Computed values

rev-vdW-DF2 on r2SCAN+rVV10 geometries run on hydrogenated amorphous carbon (a-C:H) with 36% H (modelled as C96H54), reaction C=C + HF → C(F)-CH of one molecule with one C=C bond, at one 1.37 Å bond picked for a low product, with the attacked C bonded to 1 H and 2 C, and the double bond's other C to 3 C at angles of 108° and 127° to the bond (remark: not checked against measurements; the glass is a bond-switching model) finished: energy of the pre-reaction complex relative to the gas-phase molecule and the bare glass = -0.34 eV
LAK + Boltzmann transport with a constant mean free path run on YNiAl₂ [Cmcm], crystal structure from r2SCAN, cell edges a, c, b in order of increasing length (remark: the same calculation in r2SCAN missed its lab check; so anisotropic that a polycrystal's value can lie far from the mean) finished: apparent Hall density at T = 295 K based on the magnitude of the average R_H = 2.63 ×10²² cm⁻³, Hall mobility μ_H at 295 K per nanometer of mean free path = 1.35 cm²/(V s)
HSE06 on r2SCAN+rVV10 geometries run on a free-standing (10-10) film of 4 cation layers cut from hexagonal (P-3m1) La2O3, indexed on a 3.9 × 3.9 × 6.1 Å cell, bare (remark: not checked against measurements; it may have no barrier to the lower form; only metastable; the k-mesh can miss a band edge) finished: depth of the bulk conduction band minimum below the higher of the two surface vacuum levels = 0.85 eV, electron affinity measured from the bulk E_C to the lower of the two surface vacuum levels = 0.82 eV
ωB97X-D3(BJ) run on gaseous Ni(MeCp)F⁻, doublet, anion of: fluoro(methylcyclopentadienyl)nickel finished: zero-point vibrational energy = 3.032 eV
HSE06-D3(BJ)//r2SCAN+rVV10 run on fluorine-terminated rutile SnO₂(110) at 9.3 F nm⁻², reaction Sn* + 4 F* + 4 Hhfac(g) → Sn vacancy + Sn(hfac)4(g) + 4 HF(g) at a top Sn atom (originally bonded to 5 O and 1 F), 1.29 nm² supercell (remark: r2SCAN+rVV10 missed its lab check on which materials etch; sensitive to the slab's thickness; the last uptake includes an O atom's return to its site) finished: energy change of the overall reaction per etched atom = 5.64 eV
r2SCAN+rVV10//rev-vdW-DF2 run on CH₂CHCHCH₂(ads) → CH₂CHCHCH(ads) + H(ads) on the Ru(101̄5) surface (remark: the same calculation in rev-vdW-DF2 missed its lab check) finished: forward activation barrier from the adsorbed reactant = 0.96 eV, transition-state energy referenced to the vapor-phase reactant = -2.61 eV
r²SCAN run on α-aluminum oxide [R3̄c], oxygen self-interstitial adjacent to germanium on the aluminum site (Oᵢ–Ge(Al)), q = -3 finished: QTAIM charge of a single O atom 3.8 Å away from the defect centre = -1.68 e, QTAIM charge of a single O atom 3.9 Å away from the defect centre = -1.64 e, average Bader charge of 2 O atoms 4.6 Å from the defect center = -1.65 e
B2GP-PLYP-D3(BJ)//ωB97X-D3(BJ) run on the gas-phase ion-pair formation e⁻ + SnMe2(tBu) → SnMe(tBu)⁺ + CH3⁻ + e⁻ (remark: not checked against measurements) finished: 0 K thermochemical threshold energy = 8.83 eV
r2SCAN+rVV10//rev-vdW-DF2 run on Cl adatom overlayer on Co(0001), supercell area of 0.85 nm² (remark: not checked against measurements) finished: mean formation energy per adsorbate at 1.2 per nm², against Cl₂(g) = -2.71 eV, mean formation energy per adsorbate at 2.4 per nm², against Cl₂(g) = -2.71 eV, mean formation energy per adsorbate at 4.7 per nm², against Cl₂(g) = -2.66 eV, mean formation energy per adsorbate at 5.9 per nm², against Cl₂(g) = -2.62 eV, mean formation energy per adsorbate at 7.1 per nm², against Cl₂(g) = -2.56 eV, mean formation energy per adsorbate at 8.2 per nm², against Cl₂(g) = -2.50 eV
DLPNO-CCSD(T)/CBS//B3LYP-D4 plus ωB97M-V/SMD solvation run on transformation of H₂O plus Ge(OH)₂(SiH₃)₂ into Ge(OH)₃(SiH₃) plus SiH₄ under aqueous conditions, undissociated solutes at 1 mol L⁻¹ in pure water, no explicit solvent molecules (remark: checked against only a few measurements) finished: reaction Gibbs energy Δ_rG at 25 °C = -37.3 kJ/mol
ωB97M-V//ωB97X-D3(BJ) run on I atom loss from gas-phase RuI₄⁻ to give RuI₃⁻ (remark: not checked against measurements; unsure, as CCSD(T) disagrees; a ground state's spin is unsure) finished: dissociation energy (T = 0 K) = 1.35 eV
ωB97X-D3(BJ) run on gaseous SnH3(OMe), name: trihydrido(methoxo)tin finished: maximum H-Sn-O angle = 107 deg